DFT results

| Formula | Case | Theory | Remark | Result |
|---|---|---|---|---|
| rearranged form of bare β-Si3N4(0001) | one impact of a neutral 5 eV Cl atom, incident along the normal, aimed at a point 0.1 Å from the highest Si atom, on a line that passes 0.10 Å from Si 0.6 Å below the top and 1.66 Å from N at the top, slab at 0 K, depths below the host's highest atom, negative above it | r2SCAN molecular dynamics | one trajectory, not a mean | kinetic energy of the slab (at 119 fs) 2.66 eV; kinetic energy of the slab (at 161.2 fs) 2.38 eV; kinetic energy of the slab (at 203.3 fs) 1.76 eV; kinetic energy of the slab (at 245.4 fs) 1.75 eV |
| freestanding graphene | one impact of a neutral 50 eV Ar atom, incident axis tilted 55° from the surface normal, two top-layer C atoms 1.92 and 1.27 Å off axis, slab T = 0 K, depth from the top host atom (+ below, − above) | r2SCAN molecular dynamics | one trajectory, not a mean | kinetic energy of the slab (at 26.5 fs) 3.39 eV; kinetic energy of the slab (at 27.4 fs) 4.04 eV; kinetic energy of the slab (at 36.5 fs) 9.89 eV; kinetic energy of the slab (at 54.1 fs) 13.99 eV; kinetic energy of the slab (at 72.1 fs) 13.33 eV; kinetic energy of the slab (at 84.1 fs) 12.65 eV |
| F-terminated Si(100)-(2×1) (one F per dimer atom) | one impact of a neutral 50 eV Ar atom, normally incident, offset 0.1 Å from the centre of the widest interatomic gap at the top, straight-line path 1.89 Å from one Si 1.2 Å below the top and 0.15 Å from a second Si 2.5 Å below the top, T_s = 0 K, depth positive into the host from its highest atom, negative above | r2SCAN molecular dynamics | one trajectory, not a mean | kinetic energy of the slab (at 503.9 fs) 2.63 eV |
| bare W(110) | one impact of a neutral 50 eV Ar atom, incident at 75° from the normal, on a line that passes 1.83 Å from W at the top and 1.43 Å from W at the top, slab at 0 K, depths below the host's highest atom, negative above it | r2SCAN molecular dynamics | one trajectory, not a mean | kinetic energy of the slab (at 0.8 fs) 0.00 eV; kinetic energy of the slab (at 5 fs) 0.00 eV; kinetic energy of the slab (at 9.2 fs) 0.00 eV; kinetic energy of the slab (at 13.4 fs) 0.00 eV; kinetic energy of the slab (at 17.6 fs) 0.00 eV; kinetic energy of the slab (at 21.8 fs) 0.00 eV |
| bare GaN(101̄0) surface | one impact of a neutral 15 eV Ar atom, normal impact, line of incidence missing the top N by 1.79 Å and the Ga 0.3 Å below the top by 1.80 Å, substrate at 0 K, z measured downward from the highest host atom, z < 0 above | r2SCAN molecular dynamics | one trajectory, not a mean | kinetic energy of the slab (at 1.3 fs) 0.00 eV; kinetic energy of the slab (at 8.9 fs) 0.00 eV; kinetic energy of the slab (at 16.5 fs) 0.01 eV; kinetic energy of the slab (at 24.2 fs) 0.11 eV; kinetic energy of the slab (at 34.2 fs) 1.04 eV; kinetic energy of the slab (at 38.1 fs) 1.83 eV |
| O/Mo(110) (2×1), θ = 0.5 ML, threefold-hollow adsorption | one impact of a neutral 35 eV Ar atom, incidence along the normal, b = 1.77 Å to O at height 1.1 Å above the top and b = 1.78 Å to O at height 1.1 Å above the top, aimed 0.1 Å from the highest Mo atom, slab at 0 K, depths referenced to the host's highest atom, positive below, negative above | r2SCAN molecular dynamics | one trajectory, not a mean | kinetic energy of the slab (at 33.9 fs) 19.95 eV; kinetic energy of the slab (at 43.3 fs) 15.50 eV; kinetic energy of the slab (at 52.4 fs) 11.95 eV; kinetic energy of the slab (at 61.5 fs) 13.09 eV; kinetic energy of the slab (at 79.6 fs) 9.65 eV; kinetic energy of the slab (at 88.6 fs) 9.23 eV |
| monolayer of WSe2 | one impact of a neutral 15 eV Ar atom, incident along the normal, aimed at a point 0.1 Å from the highest W atom, on a line that passes 1.84 Å from Se at the top and 1.87 Å from Se at the top, slab at 0 K, depths below the host's highest atom, negative above it | r2SCAN molecular dynamics | one trajectory, not a mean | kinetic energy of the slab (at 65 fs) 3.45 eV; kinetic energy of the slab (at 79.5 fs) 3.06 eV; kinetic energy of the slab (at 92.7 fs) 3.82 eV; kinetic energy of the slab (at 105.7 fs) 4.07 eV; kinetic energy of the slab (at 147.4 fs) 5.38 eV; kinetic energy of the slab (at 229.8 fs) 4.48 eV |
| α-cristobalite SiO2(101) with 4.9 OCH3 per nm² | one impact of a neutral 25 eV Ar atom, incident along the normal, on a line that passes 2.00 Å from H 1.9 Å above the top and 1.51 Å from H 0.6 Å above the top, slab at 0 K, depths below the host's highest atom, negative above it | r2SCAN molecular dynamics | the total energy wasn't well conserved; one trajectory, not a mean | kinetic energy of the slab (at 292.7 fs) 4.41 eV |